compound  symmetry  system  theory  remark  result
a-GaZnO (Ga:Zn = 1:5)  -  Zn atom (bonded to 4 O; 3.36 Å from the defect) at an O vacancy holding one H (charge -1; as H on metal; the missing O was bonded to 4 Zn; nearest metals Zn at 1.6 Å, Zn at 1.7 Å, Zn at 1.7 Å, Zn at 2.2 Å and Zn at 3.5 Å)  HSE06 on r2SCAN geometries  such values missed their lab check; a learned potential made the glass; metals trap two of the electrons, and in HSE06 such forms are almost never as stable as charge +1  C_Q(⁶⁷Zn) -15.1 MHz
ligand-exchange pathway from SiH2I2 + AlI3 to SiHI3 + AlHI2 in the gas phase  -  -  ωB97M-V//ωB97X-D3(BJ)  not checked against measurements  ΔH_r(T = 298 K) 62.8 kJ mol⁻¹; Δ_rG(100 °C, 1 bar) 61.4 kJ mol⁻¹; Δ_rG(200 °C, 1 bar) 60.9 kJ mol⁻¹; Δ_rG(300 °C, 1 bar) 60.4 kJ mol⁻¹; Δ_rG(400 °C, 1 bar) 59.8 kJ mol⁻¹
aqueous-phase scission of the molybdenum–oxygen bond in MoO2(OH)-OMoO2OH (a molecular model for MoO3) by the HF2⁻ ion  -  no further explicit waters, etchant at 1 mol/L, an alternative to the lowest path found, a path on which the metal first binds the new group  LC-ωPBE-D3(BJ)/SMD//B3LYP-D4  this method missed its lab check; the metal has fewer neighbors than in many solids, so may react far more easily than its film; the metal may hold too few waters; with so few waters the barrier may be far off; ωB97M-V's barriers on metals are below measured ones; forms with a further bridge, which can be much lower, were left out  activation free energy at 25 °C (largest rise from the reactants or any earlier minimum) 30.3 kJ mol⁻¹
V_O–2F complex near the Al2O3/GaN(0001) interface  -  1.1 Å into amorphous Al2O3 from interface 2 (N face, (000-1), of GaN)  r2SCAN  one site in one model; a nearby site is lower; a lower state of another sort isn't counted; a lower structure may be missing; not checked against measurements  binding energy (positive if bound) relative to 2 separate atoms of interstitial F 5.2 Å into the amorphous Al2O3 (Fermi level at the VBM of GaN) 3.60 eV
gaseous Sn(C7H11N2)2 (C7H11N2 has SMILES CN(C)Cc1ccc[n-]1)  -  from the solid, SG P21/c, 4 formula units in the primitive cell  rev-vdW-DF2  -  lowest harmonic frequency ω_min 28 cm⁻¹
Ta(CH3)3Cl2 → NH3 thermal ALD cycle for TaN on N-terminated ε-TaN(10-11)  -  doses: 10 Pa for 2 s then 100 Pa for 10 s, with 5 s purges  a mean-field microkinetic model on RPBE//rev-vdW-DF2 (worse than guessing on published processes)  this model missed its lab check; the model lacks some of a nitride's states, so a lack of growth may be false; growth from the precursor alone may be false; the model has no sink for the precursor's carbon, so any that stays limits growth; no growth of TaN, with solid C favoured; that may be false, as this functional puts deposition too far uphill  net N atom uptake per ALD cycle at 100 °C 0.00 atoms/nm²; net Ta atom uptake per ALD cycle at 100 °C 0.00 atoms/nm²; net N atom uptake per ALD cycle at 300 °C 0.00 atoms/nm²; net Ta atom uptake per ALD cycle at 300 °C 0.00 atoms/nm²; net N atom uptake per ALD cycle at 400 °C 0.035 atoms/nm²; net Ta atom uptake per ALD cycle at 400 °C 0.021 atoms/nm²
SiH2(NHtBu)2 adsorbed on bare wurtzite ZnO(10-10)  -  coverage 0.54 × 10¹⁴ cm⁻², molecular state  r2SCAN+rVV10  at best metastable, as a reacted form is lower in r2SCAN+rVV10  surface deformation energy 1.31 eV; adsorbate strain energy (distortion/interaction analysis) 4.19 eV; interaction energy of the strained adsorbate and surface in the distortion/interaction analysis -8.54 eV; nonlocal dispersion contribution to the adsorption energy -0.74 eV
baddeleyite-type HfO2  -  Ti_Hf-H_i associate, total magnetization (μB): 1 for q = 0, 0 for q = -1, metastable minimum for q = 0  HISS  one charge is never the lowest (negative U); a lower electronic state was found; one vibration describes it poorly; such barriers missed their lab check, and real ones can be far lower  classical barrier for electron capture at charge state 0 (configuration-coordinate diagram) 0.89 eV; electron capture barrier from Marcus theory (initial charge state 0) 0.28 eV
reaction Rh(MeCp)(chd)* → Rh(MeCp)* + chd* on Rh(111) precovered with 7.6 O per nm²  -  1.57 nm² cell, chd: 1,3-cyclohexadiene  optB88-vdW//rev-vdW-DF2  the same calculation in rev-vdW-DF2 missed its lab check on clean surfaces' barriers; the layer has a lower arrangement that the search missed; the search may have missed a lower arrangement of the layer; any barrier to entering the layer is left out; DFT didn't follow the whole path  transition-state level on the energy profile, with the gas-phase reactant as zero -0.77 eV
first-order saddle point on the gas-phase ligand-exchange pathway from MoO2(CH3)Cl + Al(CH3)3 to MoO2(CH3)2 + Al(CH3)2Cl  -  on the singlet surface  ωB97X-D3(BJ)  -  magnitude of the imaginary vibrational frequency 69 cm⁻¹; Hirshfeld charge of the first reactant fragment -0.11 e
Ge(100)-2×1 with both atoms of every dimer capped by a single H  -  reaction Ge-H* + SiCl4 → Ge-Cl* + SiHCl3 (ligand's swap with surface hydrogen), 1.28 nm² simulation cell  ωB97M-V//r2SCAN+rVV10 with a CCSD(T) cluster correction  not checked against measurements  energy barrier measured from the adsorbed state 1.77 eV; E_TS relative to separated reactants 1.34 eV; reverse activation energy from the adsorbed products 1.61 eV; effective energy barrier including the desorption step (largest climb from any state to any later state) 1.77 eV
a-InZnO (In:Zn = 1:2)  -  O atom (neighbours Zn at 1.89 Å (which has 3 O), Zn at 2.07 Å (4 O), In at 2.29 Å (6 O), In at 2.32 Å (5 O); 2.3 Å from the defect) at an O vacancy (charge 0; the missing O was bonded to 5 Zn; nearest metals Zn at 1.7 Å, Zn at 1.8 Å, Zn at 2.0 Å, Zn at 2.1 Å and Zn at 2.5 Å)  HSE06 on r2SCAN geometries  such values missed their lab check; a learned potential made the glass; it may ionize in a larger cell  ¹⁷O quadrupole coupling constant (C_Q) 2.47 MHz; quadrupolar asymmetry parameter η_Q 0.24
splitting of surface-bound H2O2 into 2 surface-bound OH fragments on iridium(111) with a pre-existing oxygen coverage of 9.7 atoms per nm²  -  periodic surface cell of 1.03 square nanometres  harmonic transition-state theory on rev-vdW-DF2  this method missed its lab check on clean surfaces' barriers; the layer rearranges into a higher form than its reference, and a lower one may exist; a structure isn't fully relaxed; the search may have missed a lower arrangement of the layer  log10 of the rate constant of the forward reaction in s⁻¹ at 200 °C 11.1; log10 of the rate constant of the forward reaction in s⁻¹ at 300 °C 11.4; log10 of the rate constant of the forward reaction in s⁻¹ at 400 °C 11.7; lg(k_rev/s⁻¹) at 300 °C, site-normalised, unit coverages -4.0
β-Si3N4  -  Hf_Si-Hf_Si associate, charge -2, atom: Hf with 5 N at 1.99 to 2.90 Å, part of the defect  PBEsol ΔSCF on r2SCAN geometries  such values missed their lab check, which had only other elements; the frozen core may make Hf's shifts 10 to 20% too large  Hf 4f core-level binding energy shift relative to substitutional Hf on the Si site in charge state 0 -1.95 eV
(001)-oriented tetragonal SrTiO3 with a clean TiO2-terminated surface  -  etch step *TiCl + HCl(g) → *TiCl-Cl + H (on 1 O) (HCl splitting its H-Cl bond; once the site has reacted with 1 HCl), in-plane supercell area: 1.21 nm2  rev-vdW-DF2//r2SCAN+rVV10  not checked against measurements; other bonds change too; the product isn't quite the equation's  product energy with respect to the separated reactants -1.49 eV
MgO  Fm-3m  recoiling O atom, bonded to 6 Mg, 184-atom cell at 0 K, kicked along [0.63 1 -0.58], 40° from pointing at a bonded neighbour, on a line that passes 0.9 Å from the Mg atom 3.5 Å ahead  r2SCAN molecular dynamics  this method missed its lab check in oxides  threshold displacement energy for any permanent damage 77.5 eV; E_d (Frenkel defect, not necessarily of the primary knock-on atom) 77.5 eV
PtAl2  Fm-3m, No. 225  self-supporting film (orientation (110), thickness 1.88 nm), conduction along [001] at 300 K, 9 atomic planes thick  RPBE on rescaled r2SCAN geometries  not checked against measurements  width-normalized ballistic conductance 17.8 G₀/nm; ballistic conductance normalised to cross-sectional area 0.724 ×10¹⁵ S/m²; ballistic conductance per unit area relative to bulk 0.805; (σ/τ)/(σ/τ)_bulk at equal constant τ 0.590
amorphous InGaZnO_x (In/Ga/Zn molar ratio 4/1/1)  -  In atom (bonded to 6 O; 2.80 Å from the defect) at interstitial H (charge -1; as a hydroxyl; nearest metals Zn at 2.5 Å, In at 2.5 Å, In at 2.7 Å, In at 2.8 Å and In at 3.0 Å)  HSE06 on r2SCAN geometries  such values missed their lab check, which had only other elements; a learned potential made the glass; metals trap two of the electrons, and in HSE06 such forms are almost never as stable as charge +1; includes a lasting rearrangement of the glass  ¹¹⁵In nuclear quadrupole coupling constant (C_Q) -175 MHz
Mo2C  Pbcn, No. 60  iron diffusing by the vacancy mechanism, replacing molybdenum, paired with a molybdenum vacancy, with a < c < b  RPBE on r2SCAN geometries  -  μ(Fe) in the lowest-energy state 1.93 μ_B
aqueous-phase scission of the indium–nitrogen bond in InF2(H2O)-NHIn(OH)2(H2O) (a molecular model for InN) by the OH⁻ ion  -  3 additional explicit water molecules, 1 M etchant, hydrolysis  ωB97M-V/C-PCM//B3LYP-D4  this method missed its lab check; the change with temperature is unreliable; the metal has fewer neighbors than in many solids, so may react far more easily than its film; the metal may hold too few waters; ωB97M-V's barriers on metals are below measured ones; forms with a further bridge, which can be much lower, were left out  log10(k_Eyring/s⁻¹) per bond at 80 °C with 1 mol/L etchant 4.8
rutile TiO2  -  Zn_Ti, μ_tot(q = -1) = 1 μB, μ_tot(q = -2) = 0 μB  HSE06  one charge is never the lowest (negative U); depends on the cell's size; such energies were too low in their lab check  vertical photoluminescence energy for electron capture at charge -1 1.61 eV
p(2×2)-O on Ru(0001) at a quarter monolayer in hcp hollows  -  band of the Mo-O stretch of O bonded to Mo and Ru (one mode per cell) at the reacting site after the step MoO2Cl2 → MoO2Cl* + Cl*, slab model with a cell area of 1.0 nm²  r2SCAN+rVV10  such values missed their lab check in r2SCAN+rVV10; the product may have lower forms  harm. freq. 802 cm⁻¹
a-InGaO (In:Ga = 1:2)  -  O atom (of a hydroxyl; neighbours Ga at 1.90 Å (which has 4 O), Ga at 2.15 Å (6 O), In at 2.59 Å (5 O); H at 0.986 Å; 0.99 Å from the defect) at interstitial H (charge +1; as a hydroxyl; nearest metals Ga at 2.3 Å, Ga at 2.7 Å, In at 2.7 Å, Ga at 2.8 Å and Ga at 2.9 Å), 1 eV smearing, energy calibration from the experimental ZnO peak position  r2SCAN with half a core hole  not checked against measurements; a learned potential made the glass; includes a lasting rearrangement of the glass  maximum cross section σ_max of the sole O K-edge absorption peak 1.50 Mb
MoS2  -  recoiling S atom, 2H polytype, bonded to 3 Mo, 150-atom cell at 0 K, at r2SCAN+rVV10's lattice, kicked along [-1 0.04 0.96 0.42], 4° from pointing at a bonded neighbour, on a line that passes 0.2 Å from the Mo atom 2.4 Å ahead, one trajectory after a recoil of 24.8 eV  r2SCAN molecular dynamics  -  kinetic energy of the primary knock-on atom at 444.49 fs 0.27 eV; kinetic energy of the primary knock-on atom at 663.24 fs 0.03 eV